Calculated properties

At the r²SCAN ΔSCF on HSE06 geometries level, a Si atom (bonded to 3 O at 1.61 to 1.67 Å and 1 Si at 2.31 Å; 1.3 Å from the defect's centre; 1.4 Å into the amorphous SiO2 from the SiO2/HfO2 interface nearest the channel's upper face) at an O vacancy (charge 0; 2.5 Å into the amorphous SiO2 from the Si/SiO2 interface at the channel's upper face) in a stack of HfO$_2$/SiO$_2$ (IL)/Si(110) (remark: atoms' shifts narrowly missed their lab check; one small model of the interface; the frozen core made Si's shifts 12% too large in test molecules; includes this model's interface dipole) shows a core-level Si 2p binding-energy shift (relative to the mean line inside the Si without the defect) of 2.88 eV. According to ωB97M-V//ωB97X-D3(BJ), the gas-phase dissociation TeH(CF3)⁺ → TeH⁺ + CF3 (remark: not checked against measurements) has a dissociation energy at 0 K of 2.03 eV. According to DFT (PBEsol), polar orthorhombic (Pca21) ZrO2 ((111) film at 0% biaxial strain, uniform polarization reversal with oxygen crossing the cation planes, through Pbcm) (remark: not checked against measurements) has a switching barrier of 138.3 meV per formula unit and a spontaneous polarization (half the charge switched along c) of 66.2 μC/cm². At the DFT (PBEsol) level, perovskite SrTiO$_3$:Ba (1 Ba_Sr per 4 f.u.) ((110) film clamped to the lattice of SrRuO3, space group Pm, pseudocubic axes a ≤ b) (remark: not checked against measurements; functionals give different space groups; for one orientation of the dopants; the cell is polar, so this may be a frozen ferroelectric's response; omits the quantum motion that keeps real SrTiO3 non-polar; includes local shifts around the defects) shows an ionic polarization from formal charges of 15.6 μC/cm². At the scalar-relativistic LDA level, an isolated Mg⁰–Si⁰ atom pair (head-on impact, CM-frame energies, lowest electronic state obtained) (remark: not checked against measurements) shows a distance of closest approach (at 1 eV) of 1.863 Å, a distance of closest approach (at 3 eV) of 1.722 Å, a distance of closest approach (at 10 eV) of 1.453 Å, a distance of closest approach (at 30 eV) of 1.112 Å, a distance of closest approach (at 100 eV) of 0.804 Å and a distance of closest approach (at 300 eV) of 0.590 Å. At the r²SCAN+rVV10 on rescaled rev-vdW-DF2 geometries level, a single Pt-for-Si substitution 0.6 Å under the mixed Co–Si termination of CoSi(100) (remark: the same calculation in rev-vdW-DF2 missed its lab check on pure metals; the slab may have a lower magnetic state; the clean slab may be magnetic) shows a substitution energy (Pt taken from solid Pt, Si returned to solid Si) of 1.73 eV. According to r²SCAN+rVV10, the reaction EtOH → OEt* + H* (by O-H scission; EtOH = ethanol) on clean C54-TiSi$_2$(001) surface (lateral cell area: 1.57 nm²) (remark: not checked against measurements; other bonds change too; the slab has a lower form) has a reaction energy (from the separated reactants to the adsorbed products) of -1.97 eV. According to r²SCAN+rVV10//rev-vdW-DF2, the reaction HCl* + O* → OH* + Cl* on Si-terminated TaSi$_2$(10$\bar{1}$2) (remark: not checked against measurements; the surface itself rearranges) has a reaction energy (each species adsorbed separately) of -0.97 eV. At the PBE0-D3(BJ)//ωB97M-V level, the gas-phase reaction BH3 → BH + H2 (remark: the same calculation in ωB97M-V missed its lab check on main-group barriers; the saddle lies below the separated products) shows an activation enthalpy at 298 K (one step) of 360.4 kJ/mol. According to r²SCAN+rVV10, the 180-degree domain wall lying in (010) in ferroelectric Pca21 Hf$_{0.750}$Ce$_{0.250}$O$_2$ (tetragonal distortion of equal sign in both domains, polar layers at the same height, 1 random configuration, cell size 216 sites) (remark: not checked against measurements; the walls aren't all flat) has a wall energy of 83 mJ/m². At the LAK on r²SCAN geometries level, a Zn atom (bonded to 5 O; 3.92 Å from the defect) at an O vacancy (charge 0; the missing O was bonded to 1 In, 2 Ga and 1 Zn; nearest metals Zn at 1.5 Å, Ga at 1.7 Å, Ga at 2.3 Å, In at 2.4 Å and Ga at 3.7 Å) in low-density a-InGaZnO$_4$ (ρ = 5.53 g/cm³) (remark: such values missed their lab check; a learned potential made the glass) shows a quadrupole coupling C_Q of ⁶⁷Zn of 31.1 MHz. At the r²SCAN+rVV10 level, BuOH adsorbed on hydroxylated α-Al2O3(0001), with 15.3 bridging OH per nm² (adsorbed as the whole molecule, 0.73 per square nanometre) shows a net Bader charge on the adsorbate of -0.02 e and a vacuum level shift on adsorption of -0.02 eV. At the ωB97X-D3(BJ) level, gaseous AlMe2(iPr)⁻ (doublet, anion of: isopropyldimethylaluminium) (remark: the ion is at best metastable) shows a Hirshfeld charge on the Al atom of 0.10 e, a Hirshfeld charge on each methyl ligand of -0.35 e, a Hirshfeld charge on the isopropyl ligand of -0.41 e, a Hirshfeld spin population on the Al atom of 0.72, a Hirshfeld spin population on each methyl ligand of 0.08 and a Hirshfeld spin population on the isopropyl ligand of 0.12. At the PBE0-D3(BJ)//ωB97X-D3(BJ) level, the gas-phase dissociative ionization e⁻ + RhOBr2 → RhOBr + Br⁺ + 2 e⁻ (remark: not checked against measurements) shows a thermochemical threshold energy at 0 K of 14.20 eV. According to ωB97M-V//ωB97X-D3(BJ), gaseous TaH (name: tantalum monohydride) (remark: not checked against measurements; a ground state's spin is unsure) has a vertical electron affinity of 0.63 eV and an adiabatic electron affinity of 0.70 eV. At the transition-state theory on HSE06-D3(BJ)//r²SCAN+rVV10 level, the reaction H* + H* → H2(g) (recombinative desorption) at the two atoms of one dimer (Si-H and Si-H) on otherwise clean 2×1-reconstructed Si(001) under an in-plane strain of −1.5% (2.29 nm² slab cell) (remark: r2SCAN+rVV10 missed its lab check on barriers) shows a log10 of the rate constant of crossing the barrier in s⁻¹ (400 °C) of -4.2, a log10 of the rate constant of crossing the barrier in s⁻¹ (600 °C) of -0.1, a log10 of the rate constant of crossing the barrier in s⁻¹ (800 °C) of 2.4 and a log10 of the rate constant of crossing the barrier in s⁻¹ (1000 °C) of 4.2. At the optB88-vdW//rev-vdW-DF2 level, the reaction cyclo[CH(O)CHCHCHCH]* → cyclo[CCHCH(O)CHCH]* + H* on Ir(211) (remark: the same calculation in rev-vdW-DF2 missed its lab check) shows an activation barrier from the adsorbed reactant of 1.06 eV. At the DFT (r2SCAN) level, a substitutional yttrium impurity at the zirconium site ($\mathrm{Y_{Zr}}$) in triclinic ordered Hf$_{0.5}$Zr$_{0.5}$O$_2$ (space group P$\bar{1}$) (ordered phase of the alloy) shows a unpaired electrons (charge +1) of 0.0, a unpaired electrons (charge 0) of 1 and a unpaired electrons (charge -1) of 0.0. At the r²SCAN-D4/SMD//B3LYP-D4 level, the cleavage of the In–As bond by HF in water for the In(OH)$_2$(H$_2$O)-AsH$_2$ cluster model of InAs (3 additional explicit waters, etchant concentration 1 mol/L, via initial coordination of the entering group to the metal) (remark: this method missed its lab check; the metal has fewer neighbors than in many solids, so may react far more easily than its film; the metal may hold too few waters; ωB97M-V's barriers on metals are below measured ones) shows a Gibbs energy barrier at 25 °C (largest rise from the reactants or any minimum reached first, even off the path) of 87.4 kJ/mol and a log10 of the Eyring rate per bond in s⁻¹ (25 °C, 1 mol/L of etchant) of -2.5. According to HSE06 + Boltzmann transport with a constant mean free path, orthorhombic PdMgCa (space group Pnma) (r2SCAN cell and atomic positions, with c > a > b) (remark: not checked against measurements) has a transverse orbital magnetoresistance Δρ/ρ (averaged over three axes, with field times mean free path at 100 T nm) of 3.6 %, a transverse orbital magnetoresistance Δρ/ρ (averaged over three axes, with field times mean free path at 1000 T nm) of 64 %, a longitudinal orbital magnetoresistance Δρ/ρ (averaged over three axes, with field times mean free path at 100 T nm) of 1.9 % and a longitudinal orbital magnetoresistance Δρ/ρ (averaged over three axes, with field times mean free path at 1000 T nm) of 27 %. At the transition-state theory on r²SCAN+rVV10 level, the reaction Hf(NO3)4 → HfN4O12* (with its ring open) at a full inhibitor layer of bis(dimethylamino)dimethylsilane (bound by SiMe2(NMe2)2 → SiC4H12N* + C2H6N*; 1.3 per nm²) on clean W(110) (1.48 nm² surface unit cell, gas-phase pressure of 10 Pa) (remark: not checked against measurements; with estimated vibrations) shows a log10 of the reaction probability per collision (250 °C) of 0.0. At the ωB97X-D3(BJ) level, the transition state of the gas-phase silylation Ru(dmpd)2 + SiH4 → Ru(SiH3)(dmpd) + Hdmpd (singlet path; Hdmpd: 2,4-dimethyl-1,3-pentadiene, dmpd: 2,4-dimethylpentadienyl) shows a magnitude of the imaginary frequency of 720 cm-1, a Ru-H distance (additional bond between the two reactants) of 1.59 Å, a Ru-H Mayer bond order (additional bond between the two reactants) of 0.47, a C-Si distance (additional bond between the two reactants) of 2.62 Å, a C-Si Mayer bond order (additional bond between the two reactants) of 0.17 and a total Hirshfeld charge on the first reactant's atoms of 0.17 e. At the RPBE level, a lone ruthenium atom on cobalt (0001) carrying 25% of a monolayer of nitrogen (remark: the added element's arrangement is assumed) shows a distance to the nearest N atom (at its lowest site) of 1.91 Å, a height above the clean surface's outermost atom (at its lowest site) of 0.92 Å, a Bader charge (at its lowest site) of 0.58 e and a magnitude of its Hirshfeld spin moment (at its lowest site) of 0.80 μB. According to LAK on r²SCAN geometries, an O atom (bonded to 4 In at 2.16 to 2.41 Å) in amorphous In-Zn oxide (In:Zn = 2:1) (defect-free, quenched sample 2) (remark: such values missed their lab check; a learned potential made the glass; the sign means little, as η is near 1) has a quadrupole coupling C_Q of ¹⁷O of 2.04 MHz.